{"compound": "GeSi", "space_group": "Fm-3m", "method": "DFT (r2SCAN)", "C44 [GPa]": 20.75, "Poisson's ratio (Hill)": 0.330, "polycrystalline longitudinal elastic wave velocity v_l [km/s]": 5.367, "polycrystalline shear wave velocity [km/s]": 2.705, "Debye temperature from elastic constants [K]": 347.1}
{"compound": "AlGaAu", "space_group": "F-43m", "system": "on the lattice of CuGaAl", "method": "SevenNet-l3i5 (machine-learned potential)", "arithmetic mean of the Voigt and Reuss shear moduli [GPa]": 15.61, "polycrystalline Young's modulus (Hill) [GPa]": 45.54, "C11 [GPa]": 202.6, "C12 [GPa]": 175.4, "C44 [GPa]": 17.11, "Poisson's ratio (Hill)": 0.459}
{"compound": "LaScNb2O8", "space_group": "I-4", "method": "DFT-PBEsol", "remark": "doubtful", "electron effective mass m* [m_e]": 4.33}
{"compound": "GeSiO4", "space_group": "P-421m", "system": "on the lattice of SnSiO4", "method": "HSE06@PBE", "computed band-gap energy [eV]": 2.51}
{"compound": "Al4PAs3", "space_group": "Amm2", "method": "DFT-PBEsol", "volume [Å³ per atom]": 22.3}
{"compound": "Be2LaN2Cl", "space_group": "P-6m2", "method": "MS2", "remark": "doubtful", "reciprocal of the direction-averaged inverse hole effective mass [m_e]": 2.010}
{"compound": "Ir2PbSrO6", "space_group": "Pmn21", "method": "DFT-PBE", "formation energy [eV per atom]": -1.17}
{"compound": "Ba3TaZr2O9", "space_group": "P4/mmm", "method": "DFT-PBE", "volume [Å³ per atom]": 14.8}
{"compound": "Ga2AlSb3", "space_group": "I-4m2", "method": "RPBE+D3", "computed band-gap energy [eV]": 0.54}
{"compound": "PtNbSi2", "space_group": "Pmmm", "method": "DFT-PBE", "formation energy [eV per atom]": -0.49}
{"compound": "CuCoSi2", "space_group": "Pmn21", "system": "-0.75% biaxial strain in the (100) plane", "method": "DFT-PBEsol", "density of states N(E) averaged over approximately E_F ± 0.2 eV [states/eV per atom]": 0.372}
{"compound": "Zr2HfO6", "space_group": "P-3m1", "system": "at 10 GPa", "method": "MACE-MPA-0 (machine-learned potential)", "remark": "without LO-TO splitting", "maximum zone-center phonon frequency (no LO-TO splitting) [cm-1]": 658}